First-principles data

Ga6P2AsSb3 (P3m1); r²SCAN; V/N: 24.9 Å³/atom